When H$_{2}$O_ads + O_ads → 2 OH_ads on the (0001) surface of ruthenium is calculated with rev-vdW-DF2 (remark: this method missed its lab check), the activation barrier from reactants adsorbed at infinite separation is 0.53 eV.

We ran optB88-vdW//rev-vdW-DF2 on the reaction HI* + O* → OH* + I* on Mo(110) (remark: the same calculation in rev-vdW-DF2 missed its lab check) and found that its activation barrier from reactants adsorbed at infinite separation is 0.12 eV.

We ran r2SCAN+rVV10//rev-vdW-DF2 on the elementary step IrF$_{2}$* + H* → IrF* + HF* on Ir(111) (remark: the same calculation in rev-vdW-DF2 missed its lab check) and found that its activation barrier from reactants adsorbed at infinite separation is 0.38 eV.

We ran RPBE//rev-vdW-DF2 on the elementary step CH$_{2}$CH(CH)O* + O* → CH$_{2}$CH(C)O* + OH* on Rh(211) and found that its activation barrier from reactants adsorbed at infinite separation is 1.52 eV.